Computed values

one H2O molecule on free-standing graphene with a divacancy whose 4 rim atoms are replaced by O by HSE06-D3(BJ) on r²SCAN+rVV10 geometries (remark: r2SCAN+rVV10 missed its lab check on the few such cases measured) => adsorption energy at the physisorption minimum (negative for binding) -0.212 eV
(0001) face of ruthenium with 25% of its hcp hollows filled by oxygen in a 2×2 superstructure, C atom (bonded to 2 C and S) of intact adsorbed PhSH, θ = 0.99 nm⁻² by RPBE ΔSCF on r²SCAN+rVV10 geometries (remark: not checked against measurements; at best metastable, as a reacted form is lower) => core-level C 1s binding-energy shift (relative to C bonded to 2 C and S in gaseous PhSH, after adding the adsorbate-free surface's work function) -1.29 eV
amorphous InGaZnO4 of low density (5.24 g/cm³), O atom (bonded to 1 In, 1 Ga and 1 Zn; 2.33 Å from the defect) at interstitial H (charge -1; as a hydroxyl; nearest metals Zn at 2.4 Å, Zn at 2.4 Å, Ga at 2.7 Å, In at 3.0 Å and Zn at 3.4 Å) by HSE06 on r²SCAN geometries (remark: such values missed their lab check; a learned potential made the glass; metals trap two of the electrons, and in HSE06 such forms are almost never as stable as charge +1; includes a lasting rearrangement of the glass) => ¹⁷O QCC (C_Q) -4.48 MHz
gaseous Hf(NH2)(NMe2)3, name: amidotris(dimethylamido)hafnium by r²SCAN-D4//ωB97X-D3(BJ) (remark: not checked against measurements; the ion is at best metastable) => adiabatic EA -0.60 eV, vertical detachment energy (VDE) of the anion 0.49 eV
gaseous CaS, name: calcium monosulfide by B2GP-PLYP-D3(BJ)//ωB97X-D3(BJ) (remark: not checked against measurements) => vertical ionization energy 6.85 eV, IE_ad 6.62 eV, EA (vertical) 1.24 eV, adiabatic EA 1.37 eV, vertical detachment energy (VDE) of the anion 1.36 eV
reaction Ni(iPr-amd)* → Ni* + iPr-amd* on Al/Ni-terminated NiAl(110), iPr-amd: N,N'-diisopropylacetamidinate by harmonic transition-state theory on rev-vdW-DF2 (remark: this method missed its lab check on barriers) => 200 °C forward rate constant, log10(k/s⁻¹) 2.5, 300 °C forward rate constant, log10(k/s⁻¹) 4.2, 400 °C forward rate constant, log10(k/s⁻¹) 5.4, 300 °C reverse rate constant per site at unit coverages, log10(k/s⁻¹) 6.5
monoclinic HfO2, oxygen-site arsenic, charge +2, spin 1/2, on the O site with 3 Hf at a mean 2.08 Å, about C1 symmetry, nucleus: O with 1 As at 1.91 Å and 3 Hf at 2.19 to 2.21 Å, 1.91 Å from the atom with the most spin by r²SCAN on HSE06 geometries (remark: this charge is never the stable one; in a test radical the isotropic part was over 25% off the all-electron value) => isotropic ¹⁷O hyperfine constant A_iso -26.8 MHz, anisotropic ¹⁷O hyperfine coupling constant b (A∥ = a + 2b) -10.7 MHz
α-GaN, gallium-site tantalum by r²SCAN with HSE06 band edges + a polaron self-interaction correction => zero-phonon transition energy for hole capture by the q = +1 defect 2.81 eV, lattice relaxation energy for hole capture by the +1 charge state 0.55 eV, average phonon energy for hole capture in charge state +1 81 meV, Huang–Rhys factor (lower bound) for hole capture in the +1 charge state 6.8, ΔE_b (classical, nonradiative hole capture, q = +1) 2.31 eV, free-to-bound emission linewidth at 300 K (hole capture in charge state +1) 0.52 eV
gas-phase reaction BH2(vinyl) → BH + C2H4 by CCSD(T)//PBE0-D3(BJ) (remark: not checked against measurements) => reaction enthalpy at 298 K 356.2 kJ/mol
N2H4 on F-precovered Ir(111) (7.8 F/nm²), simulation cell of 1.03 nm² in the surface plane by rev-vdW-DF2 (remark: this method missed its lab check on clean surfaces) => ΔE_ads (negative for stable adsorption) -3.78 eV, E_ads − E_ads(clean surface), positive if weaker -2.06 eV
the gas-phase dissociation GaH3(OMe2)⁺ → GaH3⁺ (as loosely held pieces) + Me2O by ωB97M-V//ωB97X-D3(BJ) (remark: not checked against measurements) => D(0 K) 1.95 eV
carbon at the Σ7 (111) twist boundary in face-centered cubic copper, A = 1.16 nm² per solute by DFT (r2SCAN) (remark: this method missed its lab check) => E_seg,min (from a bulk Cu interstitial site, negative if bound) -0.58 eV
pair of neighboring S vacancies in the same atomic plane of a freestanding GaS monolayer by r²SCAN+rVV10 (remark: not checked against measurements) => formation energy in the 0 charge state from α-S 6.00 eV, E^f(q = 0) at the Ga-rich limit 3.07 eV, E^f(q = 0) at the S-rich limit 6.00 eV
pseudomorphic Zn on Ta(100) by RPBE (remark: the same calculation in r2SCAN+rVV10 missed its lab check on wetting) => energy change per atom on transferring metal from its unstrained bulk to monolayer 1 (negative when it wets) -0.73 eV, formation energy per atom of monolayer 2 relative to the unstrained bulk metal -0.08 eV, formation energy per atom of monolayer 3 relative to the unstrained bulk metal -0.02 eV, surface energy change Δγ at 1 ML, with the film metal referenced to its bulk -1.05 J/m^2, binding energy per atom of the first monolayer relative to free atoms (positive = bound) 1.47 eV, energy cost per atom of placing the first monolayer in the second layer, with the substrate's top layer above it 1.58 eV
a bilayer of α-In2Se3-type In2S3 (fourfold side up) on α-In2Se3-type In2S3 (fourfold side down) in AbBcA BaCcB stacking, sites lettered from the bottom, anions in capitals by HSE06 on r²SCAN+rVV10 geometries (remark: not checked against measurements; a layer's own planes slip at some shifts, so it may keep its form only by symmetry) => highest valence-band energy minus the top-side vacuum energy, at 0.39 of the way from the Γ point to the K point -5.995 eV, proportion of the valence-band-edge state localised in layer 1 from the bottom 50 %, proportion of the valence-band-edge state localised in layer 2 from the bottom 50 %, E_CBM(Γ) − E_vac (top side) -4.064 eV, CBM weight on layer 1 from the bottom 53 %, CBM weight on layer 2 from the bottom 47 %
α-cristobalite SiO2(101) with 4.9 single silanols per nm², C atom (in C6H18N3Si; bonded to 3 H and N; one of 6 alike) of the adsorbed product of the step O-H* + SiH(NMe2)3 → O-Si(NMe2)3* + H2, coverage 0.61 per nm² by HSE06 ΔSCF on r²SCAN+rVV10 geometries (remark: not checked against measurements; the product may have lower forms) => C 1s core-level shift relative to C bonded to 3 H and N in gas-phase SiH(NMe2)3 0.09 eV
gaseous IrCp(PMe3), name: (cyclopentadienyl)(trimethylphosphine)iridium by r²SCAN-D4//ωB97X-D3(BJ) (remark: the singlet is spin-contaminated, so the true gap is probably about twice this) => singlet–triplet splitting ΔE_ST (singlet minus triplet, no ZPE) 0.20 eV
magnesium-doped tetragonal ZrO2 (space group P42/nmc) with Mg on 6.25% of its cation sites and compensating vacancies on 3.12% of its O sites, on a (001) polar-phase template at -2% epitaxial strain, in its own energetically favored orientation, one Zr30Mg2O62 quasirandom configuration by r²SCAN+rVV10 => mean Born charge of magnesium 2.27 e, mean Born charge of zirconium 5.36 e, mean Born charge of oxygen -2.67 e
gas-phase reaction Rh(acnac)3 + H2 → RhH(acnac)2 + Hacnac, acnac: 4-methylamino-3-penten-2-onato by r²SCAN-D4//PBE0-D3(BJ) (remark: not checked against measurements) => reaction enthalpy at 298 K 74.3 kJ/mol
the aqueous oxidation of the Ga-P bond of Ga(OH)2(H2O)-PH2 (a cluster model of GaP) by Br2, 3 further explicit waters, etchant at 1 mol/L, multistep oxidation by ωB97M-V/SMD//B3LYP-D4 (remark: this method missed its lab check; no saddle was found, so a constrained structure stands in for it; in ωB97M-V/SMD it lies below a neighboring minimum, so is no barrier from that side; includes the metal's uptake of water; the metal may hold too few waters) => Gibbs energy of the first transition state relative to the separated reactants (P-Br forms and Br-Br breaks, 25 °C) 8.2 kJ/mol
alpha-Al2O3, aluminum-site niobium, minimum-energy configuration at every charge state by DFT (r2SCAN) (remark: the supercell may bias an open shell's anisotropy; not checked against measurements) => lowest principal elastic dipole moment at charge +1 and E_F = E_v (positive sign: defect expands the lattice) 11.7 eV, middle eigenvalue of the elastic dipole tensor, charge state +1, E_F at the valence band maximum (positive for lattice expansion) 14.3 eV, maximum eigenvalue of the elastic dipole tensor P_ij for q = +1 and E_F = E_VBM (positive = expansive) 19.1 eV
neutral C atom interacting with a neutral Pt atom in vacuum, CM-frame energies, classical scattering off the repulsive wall of the lowest electronic state found by scalar-relativistic CCSD(T) (remark: not checked against measurements) => diffusion cross-section Q⁽¹⁾ at E = 100 eV 2.57 Å², diffusion cross-section Q⁽¹⁾ at E = 300 eV 1.62 Å², diffusion cross-section Q⁽¹⁾ at E = 1000 eV 0.825 Å², diffusion cross-section Q⁽¹⁾ at E = 3000 eV 0.386 Å²
gaseous TeF5⁻, singlet, anion of: tellurium pentafluoride by ωB97X-D3(BJ) => Hirshfeld partial charge on tellurium 0.59 e, algebraically smallest Hirshfeld charge of an individual fluorine atom -0.34 e, maximum Hirshfeld atomic charge q_max(F) -0.24 e
freestanding (100)-oriented ZrO2 thin film 6 cation layers thick, cut from the ferroelectric orthorhombic Pca2_1 phase, polar axis along c, 4 H2O adsorbed on each surface per 26 Å² cell by r²SCAN on r²SCAN+rVV10 geometries (remark: not checked against measurements; some molecules are loosely bound and turn easily; sensitive to the arrangement of H) => magnitude of the vacuum-level step across the film 1.56 eV
freestanding (001)-oriented Hf0.5Zr0.5O2 thin film 6 cation layers thick, cut from the ferroelectric orthorhombic Pca2_1 phase, 1 F⁻ added at the positive polar surface and 1 F replacing O at the negative one per 53 Å², 1×2 in-plane supercell, polar c axis, Hf planes alternating with Zr planes by r²SCAN+rVV10 (remark: not checked against measurements) => bulk-normalized polar displacement at the slab center (component along the bulk polarization) 65 %, magnitude of the in-plane cation–anion polar displacement at the film center 0.038 Å, polar shift of the cation sublattice against the anion sublattice at the slab center, toward the positive face 0.188 Å
amorphous Ga-Zn oxide (Ga:Zn = 1:2), O atom (bonded to 1 Ga and 3 Zn; 3.32 Å from the defect) at an O vacancy (charge +2; the missing O was bonded to 2 Ga and 2 Zn; nearest metals Zn at 1.6 Å, Zn at 2.1 Å, Ga at 2.4 Å, Ga at 2.9 Å and Zn at 3.1 Å) by HSE06 on r²SCAN geometries (remark: such values missed their lab check; a learned potential made the glass; includes a lasting rearrangement of the glass) => ¹⁷O QCC (C_Q) 2.47 MHz
TiN(100) (clean surface), reaction [C5H4N]* + Hf(NMe2)4 → NMe2* + [C5H4N]Hf(NMe2)3* (Hf(NMe2)4 = tetrakis(dimethylamido)hafnium) at a full inhibitor layer of pyridine (bound by pyridine → C5H4N* + ½ H2; 4.5 per nm²), less one molecule per cell,, 1.78 nm² supercell, gas pressure 10 Pa by transition-state theory on rev-vdW-DF2//r²SCAN+rVV10 (remark: not checked against measurements; from a constrained structure, not a true saddle; its electronic state is in doubt; with estimated vibrations) => log k (base 10, k in s⁻¹) for the surface reaction from the adsorbed state at 250 °C -25.0
clean GaAs(001)-c(4×4)β, neutral Ge atom on Ga's site, 1.28 nm² cell by RPBE//r²SCAN+rVV10 (remark: r2SCAN+rVV10 missed its lab check) => segregation energy from the ninth atomic layer to the third atomic layer (negative if favourable) -0.50 eV, segregation energy from the ninth atomic layer to the fifth atomic layer (negative if favourable) -0.12 eV, segregation energy from the ninth atomic layer to the seventh atomic layer (negative if favourable) 0.03 eV
NH2/H-terminated AlN(10-10) (one NH2 on each surface Al, one H on each surface N), loss peak (mostly the antisymmetric N-H stretch of weakly hydrogen-bonded NH2 bonded to Al) in the infrared difference spectrum (after less before, reacting groups only, field normal to the surface, 20 cm-1 line width) of the step N-H* + HfCl4 → N-HfCl3* + HCl, lateral cell size 0.9 nm² by r²SCAN+rVV10 (remark: noisy force constants; the product may have lower forms) => harmonic frequency ω 3556 1/cm
gaseous Fe(CO)5, from the crystal with space group C2/c, 2 formula units per primitive cell by rev-vdW-DF2 => μ 0.01 D, lowest harmonic vibrational wavenumber 50 1/cm, average iron–carbon bond length 1.794 Å
amorphous In-Ga-Zn-O (In:Ga:Zn = 1:4:1), Ga atom (bonded to 5 O; 3.36 Å from the defect) at an O vacancy holding one H (charge +1; as H on metal; the missing O was bonded to 1 In and 2 Ga; nearest metals Ga at 1.7 Å, Ga at 1.9 Å, In at 2.2 Å, Ga at 3.4 Å and In at 3.4 Å) by LAK on r²SCAN geometries (remark: such values missed their lab check; a learned potential made the glass) => quadrupole interaction constant C_Q of the ⁷¹Ga nucleus -13.3 MHz
gaseous tungsten hexachloride (WCl6), W atom (bonded to 6 Cl), free molecule by RPBE ΔSCF on r²SCAN+rVV10 geometries (remark: its lab check passed, but lacked some of these elements; its calibration, in a metal, may not carry over; functionals disagree widely; less sure for a transition metal in a compound) => vacuum-referenced W 4f7/2 core-level binding energy calibrated against one experimental peak 42.65 eV